Calculated properties

When NaAsP2O8 (space group C2/m) is calculated with r2SCAN, the electron density-of-states effective mass is 3.2 m₀, the 300 K effective density of conduction-band states NC is 1.5e+20 cm⁻³, the energy difference between the first and second conduction bands is 3.96 eV, the hole effective mass is 1.9 m₀, the hole DOS effective mass is 2.6 m₀ and the valence band effective density of states Nv at 300 K is 1.1e+20 cm⁻³. When Sr6CdZr(BO3)6 (space group R-3) is calculated with r2SCAN, the electron density-of-states effective mass is 1.2 m₀, the 300 K effective density of conduction-band states NC is 3.4e+19 cm⁻³, the energy difference between the first and second conduction bands is 0.11 eV, the hole effective mass is 6.8 m₀, the hole DOS effective mass is 9.5 m₀ and the valence band effective density of states Nv at 300 K is 7.3e+20 cm⁻³. We ran r²SCAN+U on CoGaF5 (space group C2/c) and found that its electron density-of-states effective mass is 2.1 m₀, its 300 K effective density of conduction-band states NC is 7.4e+19 cm⁻³, its separation between the lowest conduction band and the next one of the same spin is 0.08 eV, its hole DOS effective mass is 24 m₀, its valence band effective density of states Nv at 300 K is 2.9e+21 cm⁻³ and its spacing between the uppermost valence band and the next one of like spin is 0.01 eV. We ran r2SCAN on CaBiTi(PO4)3 (space group R3c) and found that its electron density-of-states effective mass is 33 m₀, its 300 K effective density of conduction-band states NC is 4.8e+21 cm⁻³, its energy difference between the first and second conduction bands is 0.00 eV, its hole effective mass is 2.0 m₀, its hole DOS effective mass is 1.9 m₀ and its valence band effective density of states Nv at 300 K is 6.5e+19 cm⁻³. We ran r2SCAN on K2NiF4-type Rb2ZnF4 (space group I4/mmm) and found that its electron density-of-states effective mass is 0.49 m₀, its 300 K effective density of conduction-band states NC is 8.6e+18 cm⁻³, its energy difference between the first and second conduction bands is 2.78 eV, its hole effective mass is 1.7 m₀, its hole DOS effective mass is 3.6 m₀ and its valence band effective density of states Nv at 300 K is 1.7e+20 cm⁻³. We ran r2SCAN on GdTbO2Se (space group P3m1) and found that its electron density-of-states effective mass is 1.4 m₀, its 300 K effective density of conduction-band states NC is 4e+19 cm⁻³, its separation between the lowest conduction band and the next one of the same spin is 0.00 eV, its hole effective mass is 0.84 m₀, its hole DOS effective mass is 2.0 m₀ and its valence band effective density of states Nv at 300 K is 7.3e+19 cm⁻³. When MnTa2O6 (space group P-31m) is calculated with r²SCAN+U, the electron density-of-states effective mass is 3.0 m₀, the 300 K effective density of conduction-band states NC is 1.3e+20 cm⁻³, the separation between the lowest conduction band and the next one of the same spin is 0.14 eV, the hole effective mass is 3.6 m₀, the hole DOS effective mass is 9.3 m₀ and the valence band effective density of states Nv at 300 K is 7.2e+20 cm⁻³. When Cs3FeO4 (space group Imm2) is calculated with r²SCAN+U, the electron density-of-states effective mass is 27 m₀, the 300 K effective density of conduction-band states NC is 3.5e+21 cm⁻³, the separation between the lowest conduction band and the next one of the same spin is 0.35 eV, the hole effective mass is 17 m₀, the hole DOS effective mass is 15 m₀ and the valence band effective density of states Nv at 300 K is 1.4e+21 cm⁻³. When SrCa2TeO6 (space group P2_1/c) is calculated with r2SCAN, the electron density-of-states effective mass is 0.52 m₀, the 300 K effective density of conduction-band states NC is 9.3e+18 cm⁻³, the energy difference between the first and second conduction bands is 0.19 eV, the hole effective mass is 4.1 m₀, the hole DOS effective mass is 4.6 m₀ and the valence band effective density of states Nv at 300 K is 2.5e+20 cm⁻³. We ran r²SCAN+rVV10 on AgGe2AsSe6 (space group C2/c) and found that its electron density-of-states effective mass is 1.1 m₀, its 300 K effective density of conduction-band states NC is 3e+19 cm⁻³, its energy difference between the first and second conduction bands is 0.10 eV, its hole effective mass is 0.88 m₀, its hole DOS effective mass is 2.3 m₀ and its valence band effective density of states Nv at 300 K is 8.9e+19 cm⁻³. We ran r2SCAN on Cd7P10 (space group Fdd2) and found that its electron density-of-states effective mass is 0.69 m₀, its 300 K effective density of conduction-band states NC is 1.4e+19 cm⁻³, its energy difference between the first and second conduction bands is 0.00 eV, its hole effective mass is 0.71 m₀, its hole DOS effective mass is 0.74 m₀ and its valence band effective density of states Nv at 300 K is 1.6e+19 cm⁻³. When CaAgW2O8 (space group P-1) is calculated with r2SCAN, the electron density-of-states effective mass is 6.7 m₀, the 300 K effective density of conduction-band states NC is 4.3e+20 cm⁻³, the separation between the lowest conduction band and the next one of the same spin is 2.49 eV, the hole effective mass is 0.82 m₀, the hole DOS effective mass is 1.6 m₀ and the valence band effective density of states Nv at 300 K is 5e+19 cm⁻³. When HSO3F (space group P2_12_12_1) is calculated with r²SCAN+rVV10, the electron density-of-states effective mass is 0.62 m₀, the 300 K effective density of conduction-band states NC is 1.2e+19 cm⁻³, the energy difference between the first and second conduction bands is 1.28 eV, the hole effective mass is 5.4 m₀, the hole DOS effective mass is 15 m₀ and the valence band effective density of states Nv at 300 K is 1.5e+21 cm⁻³. When Li2Mo(PO4)2 (space group Cc) is calculated with r²SCAN+U, the electron density-of-states effective mass is 11 m₀, the 300 K effective density of conduction-band states NC is 9.8e+20 cm⁻³, the separation between the lowest conduction band and the next one of the same spin is 0.00 eV, the E_CBM(opposite spin) − E_CBM is 1.18 eV, the hole effective mass is 4.5 m₀ and the hole DOS effective mass is 4.3 m₀. We ran r²SCAN+rVV10 on La2NICl2 (space group C2/m) and found that its electron density-of-states effective mass is 3.6 m₀, its 300 K effective density of conduction-band states NC is 1.7e+20 cm⁻³, its energy difference between the first and second conduction bands is 1.14 eV, its hole effective mass is 2.4 m₀, its hole DOS effective mass is 6.4 m₀ and its valence band effective density of states Nv at 300 K is 4.1e+20 cm⁻³. We ran r2SCAN on SrBiF7 (space group P21/m) and found that its electron density-of-states effective mass is 0.94 m₀, its 300 K effective density of conduction-band states NC is 2.3e+19 cm⁻³, its energy difference between the first and second conduction bands is 0.54 eV, its hole effective mass is 5.5 m₀, its hole DOS effective mass is 5.5 m₀ and its valence band effective density of states Nv at 300 K is 3.3e+20 cm⁻³. We ran r2SCAN on EuAl4S7 (space group Pmn2_1) and found that its electron density-of-states effective mass is 0.49 m₀, its 300 K effective density of conduction-band states NC is 8.5e+18 cm⁻³, its separation between the lowest conduction band and the next one of the same spin is 0.41 eV, its E_CBM(opposite spin) − E_CBM is 0.23 eV, its hole DOS effective mass is 47 m₀ and its valence band effective density of states Nv at 300 K is 8.1e+21 cm⁻³. We ran r²SCAN+rVV10 on Na3PmCl6 (space group R3) and found that its electron density-of-states effective mass is 10 m₀, its 300 K effective density of conduction-band states NC is 7.9e+20 cm⁻³, its energy difference between the first and second conduction bands is 0.02 eV, its hole effective mass is 8.8 m₀, its hole DOS effective mass is 10 m₀ and its valence band effective density of states Nv at 300 K is 7.9e+20 cm⁻³. We ran r²SCAN+U+rVV10 on RbSn2VBr8 (space group P-1) and found that its electron density-of-states effective mass is 3.1 m₀, its 300 K effective density of conduction-band states NC is 1.4e+20 cm⁻³, its separation between the lowest conduction band and the next one of the same spin is 0.97 eV, its E_CBM(opposite spin) − E_CBM is 1.30 eV, its hole effective mass is 2.8 m₀ and its hole DOS effective mass is 4.0 m₀. When RbLiHo2O4 (space group Cmcm) is calculated with r2SCAN, the electron density-of-states effective mass is 0.81 m₀, the 300 K effective density of conduction-band states NC is 1.8e+19 cm⁻³, the energy difference between the first and second conduction bands is 0.17 eV, the hole effective mass is 4.4 m₀, the hole DOS effective mass is 7.5 m₀ and the valence band effective density of states Nv at 300 K is 5.2e+20 cm⁻³. When C10H20CuN2O6 (space group P2_1/c) is calculated with r²SCAN+rVV10, the electron density-of-states effective mass is 13 m₀, the 300 K effective density of conduction-band states NC is 1.1e+21 cm⁻³, the separation between the lowest conduction band and the next one of the same spin is 0.00 eV, the E_CBM(opposite spin) − E_CBM is 2.35 eV, the hole DOS effective mass is 12 m₀ and the valence band effective density of states Nv at 300 K is 1e+21 cm⁻³. We ran r2SCAN on Pb2NiPaS5 (space group Cmc2_1) and found that its electron density-of-states effective mass is 5.4 m₀, its 300 K effective density of conduction-band states NC is 3.2e+20 cm⁻³, its separation between the lowest conduction band and the next one of the same spin is 0.01 eV, its hole effective mass is 6.4 m₀, its hole DOS effective mass is 6.6 m₀ and its valence band effective density of states Nv at 300 K is 4.2e+20 cm⁻³. When Tl3Y2ScTe6 (space group C2/m) is calculated with r²SCAN+rVV10, the electron density-of-states effective mass is 3.7 m₀, the 300 K effective density of conduction-band states NC is 1.8e+20 cm⁻³, the energy difference between the first and second conduction bands is 0.09 eV, the hole effective mass is 0.21 m₀, the hole DOS effective mass is 0.21 m₀ and the valence band effective density of states Nv at 300 K is 2.5e+18 cm⁻³. We ran r²SCAN+U on GdMgFe2O6 (space group P1) and found that its electron density-of-states effective mass is 2.0 m₀, its 300 K effective density of conduction-band states NC is 7.2e+19 cm⁻³, its separation between the lowest conduction band and the next one of the same spin is 0.32 eV, its E_CBM(opposite spin) − E_CBM is 0.81 eV, its hole effective mass is 1.4 m₀ and its hole DOS effective mass is 2.2 m₀.